Computed values

ωB97M-V/SMD//B3LYP-D4 gives the first intermediate in the aqueous cleavage of the Si-Si bond of SiH-Si at a corner of a ten-atom cage cut from silicon and capped with H, as on a (111) face (a cluster model of silicon) by water (3 further explicit waters, in pure water, associative path; at this point: adduct) a WBI of the Si–Si bond to the leaving group of 0.96, an IAO-derived charge of the silicon center of 0.42 e, a net atomic charge of the leaving Si from IAO population analysis of 0.19 e and a Si-O Wiberg bond order (new bond) of 0.39. ωB97M-V/SMD//B3LYP-D4 predicts that the first transition state in the aqueous cleavage of the Si-Si bond of SiF-Si across the dimer of a nine-atom cage cut from Si(100) and capped with H (a cluster model of silicon) by water (3 further explicit waters, in pure water, direct path with no adduct; at this point: Si-O forms, Si-Si breaks and H transfer) has a WBI of the Si–Si bond to the leaving group of 0.13, an IAO-derived charge of the silicon center of 1.08 e, a net atomic charge of the leaving Si from IAO population analysis of -0.43 e and a bond order (Wiberg) of the nascent Si–O bond of 0.71. ωB97M-V/SMD//B3LYP-D4 gives the second transition state in the aqueous cleavage of the Si-Si bond of Si(OH)3-SiH3 (a cluster model of silicon) by water (1 further explicit water, in pure water, associative path; at this point: Si-Si breaks and H transfer) a WBI of the Si–Si bond to the leaving group of 0.20, an IAO-derived charge of the silicon center of 1.89 e and a net atomic charge of the leaving Si from IAO population analysis of -0.28 e. ωB97M-V/SMD//B3LYP-D4 predicts that the intermediate in the aqueous cleavage of the Si-Si bond of Si(SiH3)(OH)2-SiH3 (a cluster model of silicon) by HF with HCl (3 further explicit waters, etchant at 1 mol/L, its parts already together, associative path; at this point: adduct) has a WBI of the Si–Si bond to the leaving group of 0.80, an IAO-derived charge of the silicon center of 1.22 e, a net atomic charge of the leaving Si from IAO population analysis of 0.14 e and a Si-F Wiberg bond order (new bond) of 0.40.